DFT results

SiO2 on pseudomorphic Si0.75Ge0.25(001) with the in-plane lattice constant of Si, Si dangling bond (backed by two Si and one Ge, a centre of the Pb family) with added NH2 near the interface, 0.9 Å deep in Si0.75Ge0.25, measured from interface 1 by DFT-r2SCAN (remark: one site in one model; shallow levels aren't counted; a lower structure may be missing) -> stable charge from the valence band maximum to the conduction band minimum of Si0.75Ge0.25 0.00 e
Zn cluster with 4 atoms on Al(111), best structure from the search, no reaction with the substrate by DFT-PBEsol (remark: the same calculation in r2SCAN+rVV10 missed its lab check) -> energy gain per atom on clustering of isolated adatoms (positive if clustering is favorable) 0.33 eV, detachment energy of one atom to an isolated adatom 0.52 eV, energy per atom above the bulk-metal reference 0.30 eV, binding energy per atom relative to free atoms (positive = bound) 1.29 eV, fragmentation energy into adsorbed clusters of 2 and 2 atoms 0.69 eV
amorphous 2:3:1 indium-gallium-zinc oxide, O atom (bonded to 1 In and 2 Ga; 4.00 Å from the defect) at an O vacancy holding one H (charge +1; as H on metal; the missing O was bonded to 1 In, 1 Ga and 1 Zn; nearest metals In at 1.7 Å, Zn at 2.1 Å, Ga at 2.4 Å, In at 3.2 Å and In at 3.4 Å) by HSE06 on r2SCAN geometries (remark: such values missed their lab check; a learned potential made the glass; includes a lasting rearrangement of the glass) -> ¹⁷O quadrupole coupling C_Q (eQV_zz/h) 4.45 MHz
c-indium oxide, Bi dopant on an In site (Bi_In), indium site of C2 point symmetry, charge q = +2, scattering from mobile carriers omitted, [defect] = 1 × 10²⁶ m⁻³ by PBEsol (partly with r2SCAN force constants) + T-matrix and Boltzmann transport (remark: the same calculation in r2SCAN missed its lab check on dopants that give free carriers; the defect's scattering is probably a little low) -> lattice thermal conductivity at 300 K with a boundary scattering length of 20 nm 3.37 W m⁻¹ K⁻¹, lattice thermal conductivity at 300 K with a boundary scattering length of 100 nm 5.55 W m⁻¹ K⁻¹, lattice thermal conductivity at 300 K with a boundary scattering length of 1000 nm 9.28 W m⁻¹ K⁻¹
the gas-phase reaction Al(CH3CH(CH3)O)(CH3)2 + Si(OH)3(Si(OH)3) → Al(CH3CH(CH3)O)(Si(OH)3)(CH3) + Si(OH)3(CH3), second reactant: a molecular model of an oxygen vacancy, which is an Si-Si bond; surface modeled: silica by ωB97M-V//ωB97X-D3(BJ) (remark: another of the model's groups binds in the highest saddle, which may lie too low) -> ratio of the Eckart tunneling-corrected to the uncorrected rate constant for the highest TS at 100 °C 1, ratio of the Eckart tunneling-corrected to the uncorrected rate constant for the highest TS at 200 °C 1, ratio of the Eckart tunneling-corrected to the uncorrected rate constant for the highest TS at 300 °C 1, ratio of the Eckart tunneling-corrected to the uncorrected rate constant for the highest TS at 400 °C 1
the gas-phase ligand exchange SiH2I2 + Al(N(CH3)2)3 → SiHI2N(CH3)2 + AlH(N(CH3)2)2 by ωB97X-D3(BJ) -> Δ_rS(298 K, 1 bar) 23.8 J/(mol K), ΔZPVE from reactants to products -1.2 kJ/mol
Ti2AlC (space group P63/mmc), Ca on Ti's site by PBEsol on r2SCAN geometries (remark: not checked against measurements) -> solution energy of Ca relative to bulk Ca and bulk Ti 3.29 eV
amorphous 1:1:4 indium-gallium-zinc oxide, O atom (of those within 4 Å) whose 1s level changes most at an O vacancy (charge 0) by r2SCAN with half a core hole (remark: such values missed their lab check; a learned potential made the glass; some sites may ionize in a larger cell; some sites include a lasting rearrangement of the glass) -> arithmetic mean of the oxygen K-edge onsets of the 3 sites with bonds to 1 indium, 1 gallium and 2 zinc atoms (defined at 0.25 Mb, 1 eV spectral broadening, energy axis calibrated with the measured ZnO peak) 531.57 eV, mean O K-edge absorption onset over the 5 sites bonded to 4 Zn (cross-section threshold 0.25 Mb, 1 eV broadening, calibrated to the measured ZnO peak) 531.64 eV, centroid of the O K-edge X-ray absorption spectrum between 528 and 548 eV, broadened by 1 eV, aligned to the experimental peak of ZnO and averaged over 25 sites 538.73 eV, O K-edge absorption centroid (528–548 eV, 1 eV broadening, calibrated to the measured ZnO peak, minimum over 25 sites) 538.01 eV, highest of 25 site-resolved oxygen K-edge absorption centroids (taken from 528 to 548 eV, spectra broadened by 1 eV and calibrated to the experimental ZnO peak) 539.09 eV, 1σ width of the distribution of O K-edge spectral centroids over 25 absorbing sites 0.26 eV
Ta(110) with 0.8×10¹⁴ F/cm² on its terrace, etch step *TaO + *F → TaOF(g) (the Ta is an adatom, and takes F from the terrace), surface area of 1.23 nm² per cell by transition-state theory on r2SCAN+rVV10 (remark: not checked against measurements; a higher saddle may lie on the way; the products lie above the transition state) -> log10(k [s⁻¹]) of the activated step at 25 °C 6.6, log10(k [s⁻¹]) of the activated step at 250 °C 9.0, log10(k [s⁻¹]) of the activated step at 600 °C 10.4
a 2-atom Bi cluster on bare rutile TiO2(110), lowest flat-lying form by r2SCAN+rVV10 (remark: depends on the slab's thickness) -> d_min(Bi-Bi) in the cluster 2.77 Å, nearest-neighbour distance to surface O 2.22 Å, net atomic charge summed over the cluster, Bader method 0.42 e, Σm_Hirshfeld over the cluster atoms (spin only) 0.0 μB, E_adh, frozen free-cluster reference (positive = bound) 1.14 eV
intermediate of the OH⁻ anion cleaving the Si-O linkage of Si(CH3)(OH)2-OSiH3, an OSG low-k cluster model, in water, 2 further explicit waters, etchant at 1 mol/L, associative path; at this point: adduct by B3LYP-D4/C-PCM -> Si–O distance to the leaving group 1.832 Å
Cl-terminated m-HfO2(-111) (9.2 Cl nm⁻²), ligand transfer Cl* + Htfac → tfac* + HCl (tfac = trifluoroacetylacetonate), which hands tfac to a top Hf atom (originally bonded to 4 O and 3 Cl), surface area of 1.31 nm² per cell by rev-vdW-DF2//r2SCAN+rVV10 (remark: not checked against measurements; a far lower form of the product probably exists; includes the strain of a crowded layer) -> reaction energy from the separated reactants to the separated products 0.41 eV, reaction energy from the separated reactants to the adsorbed products, before desorption 0.23 eV, energy of the desorbed gaseous product relative to its adsorbed state 0.18 eV
TaC (space group Fm-3m), I trapped at a vacancy of C, I next to 6 Ta and 12 C by r2SCAN+rVV10 on rescaled r2SCAN geometries (remark: not checked against measurements; the small cell strains the interstitial, raising its energy; the small cell strains the trapped impurity, raising its energy) -> binding energy of interstitial iodine to the vacancy excluding ZPE (positive for attraction) 5.45 eV, E_b(I–vacancy) for interstitial I (positive = bound, incl. r²SCAN ZPE) 5.44 eV
HF2⁻ attack on a Ge(OH)3-OGe(OH)3 cluster representing GeO2 with Ge–O bond rupture in aqueous medium, explicit solvation by 2 further H2O, 1 mol dm⁻³ etchant, by an associative mechanism by ωB97M-V/SMD//B3LYP-D4 (remark: this method missed its lab check) -> largest free energy barrier at 25 °C measured from the reactants or any preceding minimum 13.4 kJ/mol, lg(k/s⁻¹) per bond from Eyring theory at 25 °C and c(etchant) = 1 mol/L 10.5
amorphous GeS2, reaction S-S + NH3 → S-NH2 + H-S of one molecule with one S-S bond, at one 2.02 Å bond picked as typical, with the attacked S bonded to 1 S and 1 Ge, and the leaving S to 1 S and 1 Ge at an angle of 105° to the bond by transition-state theory on r2SCAN+rVV10 (remark: not checked against measurements; a learned potential made the glass; may be several orders of magnitude too high; the highest of 2 saddles; no tunnelling or back reaction) -> intrinsic rate constant at 25 °C with the molecule in place at the bond (log10 of the value in s⁻¹) -31.5, log10 per-bond rate (s⁻¹, equilibrated with 1 bar of gas, 25 °C) -32.6
tetragonal strontium titanate (space group I4/mcm, tetragonal), Mo dopant on a Ti site (Mo_Ti), charge +1, spin 1/2, about C1 symmetry, nucleus: O with 1 Mo at 1.96 Å, 1 Ti at 1.99 Å and 2 Sr at 2.70 to 2.72 Å, 1.96 Å from the atom with the most spin by DFT-HSE06 (remark: some of the distortion may be the host's own) -> isotropic hyperfine parameter a for ¹⁷O -0.70 MHz, A_dip(¹⁷O) (A∥ = A_iso + 2A_dip) -8.60 MHz, ¹⁷O quadrupolar coupling constant C_Q -1.98 MHz, quadrupolar asymmetry parameter η_Q 0.57, net unpaired spin inside the atomic Voronoi polyhedron 0.058 electrons, p-orbital spin population in the atom's PAW sphere 0.031 electrons
reaction SiBr2Cl2* → SiBrCl2* + Br* on Si-terminated ZrSi2(021) (axes c < a < b) by rev-vdW-DF2 (remark: DFT didn't follow the whole path) -> breaking Si-Br bond distance at the TS 2.28 Å, abs(ν_imag) at the TS, rigid slab 69 cm-1, Bader charge on the adsorbate in the transition state (net) -0.17 e, zero-point energy contribution to the forward activation barrier -0.02 eV
pristine Cu(111), C atom (bonded to 3 H and N; one of 4 alike) of intact adsorbed SiH2(NMe2)2, adsorbed at an areal density of 1.14/nm² by PBEsol ΔSCF on r2SCAN+rVV10 geometries (remark: its lab check passed, but had no case like this; the hole is probably overscreened in this small cell) -> BE(C 1s) relative to the Fermi edge with single-line experimental calibration 285.86 eV
ditungsten carbide (space group P-31m, trigonal), In impurity, chemical potentials bounded by the elemental phases or spontaneous vacancy formation, competing compounds not considered by DFT-r2SCAN (remark: not checked against measurements) -> W-rich equilibrium activation enthalpy of interstitial diffusion, with its most stable site as the zero of energy 6.20 eV, C-rich equilibrium activation enthalpy of interstitial diffusion, with its most stable site as the zero of energy 6.24 eV
reaction Ti(CH3CH(CH3)O)4(g) + 2 Al(CH3)3(g) → TiAl(s) + Al(CH3CH(CH3)O)(CH3)2(g) + 5/6 CH3CH2CH3(g) + 13/6 CH3CHCH2(g) + 1/3 CH3CCH(g) + 3 CO(g) + 6 H2(g) by RPBE//rev-vdW-DF2 (remark: this method missed its lab check, putting depositions too far uphill) -> reaction energy without zero-point or thermal corrections 9.25 eV, free energy change of the reaction at 200 °C, 1 bar of each gas 1.28 eV, free energy change of the reaction at 300 °C, 1 bar of each gas -0.08 eV, free energy change of the reaction at 400 °C, 1 bar of each gas -1.45 eV
gas-phase reactant complex of Ta(N(CH3)2)5 + N2H4 -> Ta(N(CH3)2)4(NH2NH) + HN(CH3)2 (protolysis), singlet state by PW6B95-D3(BJ)//ωB97X-D3(BJ) (remark: not checked against measurements) -> enthalpy relative to the separated reactants at 298 K -52.7 kJ/mol
silicon, Co–Zn complex (Co_i–Zn_Si), charge 0, spin 1/2, about Cs symmetry, nucleus: Si with 4 Si at 2.33 to 2.39 Å and 1 Co at 2.46 Å, 2.46 Å from the atom with the most spin by DFT-HSE06 (remark: the ground state is unsure; may be spin-contaminated; the isotropic part lacks core polarization) -> smallest-magnitude principal value of the ²⁹Si hyperfine tensor -16.6 MHz, median-magnitude eigenvalue of A(²⁹Si) -24.1 MHz, largest-magnitude principal component of A(²⁹Si) -24.7 MHz
solid Mg4(OiPr)4(Me)4, molecular solid, P2/c, 2 f.u. per primitive cell by rev-vdW-DF2 (remark: this method missed its lab check on differences between like compounds; melting and decomposition are ignored; this method overstates metal-organics' vapor pressures, on average over tenfold; this functional's sublimation energies depend on the pseudopotentials) -> decimal logarithm of the saturated vapour pressure in Pa at 25 °C -5.4, decimal logarithm of the saturated vapour pressure in Pa at 125 °C 0.5, decimal logarithm of the saturated vapour pressure in Pa at 175 °C 2.5, decimal logarithm of the saturated vapour pressure in Pa at 225 °C 4.1, temperature for a sublimation pressure of 1 Torr 438 K
β-phase Si3N4 (0001) surface with areal densities of 6.0 OH/nm² and 6.0 NH/nm², band of the antisymmetric N-C stretch of CH3 bonded to N (3 modes per cell) at the reacting site after the step O-H* + Hf(NMe2)4 → O-Hf(NMe2)3* + HNMe2, in-plane cell area of 1.5 nm² by r2SCAN+rVV10 (remark: the product may have lower forms) -> avg. bond length (stretching bonds) 1.450 Å, interatomic force constant along the bond axis, from the Cartesian Hessian 20.6 eV/Å²